formula; symmetry; system; method; remark; ω_max(Γ) [cm^-1]
ordered SnS0.5Se0.5; No. 166; under biaxial strain of -3% in the (10-10) plane, other dimensions fixed; LDA; without LO-TO splitting; 202
ordered Ga0.5Al0.5P; No. 156; -; r²SCAN; without LO-TO splitting; 441
HfGeO4; P4/mmm; -; PET-OMat-S (machine-learned potential); without LO-TO splitting; 666
TiS; P-6m2; +1% uniaxial strain along [0001]; PET-OMAD-S (machine-learned potential); without LO-TO splitting; 387
1T-platinum diselenide; -; -1.5% isotropic strain within the (0001) plane; PBE+D3(BJ); without LO-TO splitting; 220
SiS2-type beryllium iodide; -; -; rev-vdW-DF2; without LO-TO splitting; 490
rock-salt yttrium arsenide; No. 225; -; GGA-PBE; without LO-TO splitting; 177
ScNbSi2; Pmn21; -1.2% biaxial strain in the (010) plane; GGA-PBEsol; without LO-TO splitting; 442